Compound	Space group	Case	Method	Computed band gap [eV]
TmZnSn	P6₃/mmc	-	DFT-r2SCAN	0.00
TaMnSe5	P21/m	no spin	rVV10	0.00
Zr2NiSi3	P63/mmc	-	DFT-HSE06	0.00
Ba₂Ag₄InSn₃	P4̄m2	-	vdW-DF-cx	0.00
TiZrSnS6	R3	on the lattice of TiVSnS6	r2SCAN+rVV10	0.53
Ir₃RuO₈	Immm	-	AM05	0.00
Cs₂Lu₂Bi₂S	I4/mmm	+1.6% [100] uniaxial strain	DFT-HSE06	0.00
LuNi6Se8	Fm-3m	-	DFT-PBEsol	0.00
ZrNbGe	P4/nmm	-	MS2	0.00
Sr₂TiNbO₆	Fm3̄m	-	DFT-r2SCAN	0.00
Mg4ZnS5	R3m	+1.5% uniaxial strain along [11-20], other dimensions held	DFT-r2SCAN	3.21
Cs₂Hg₂Br₂I₃Cl	Pm	-	evGW0@r2SCAN	4.24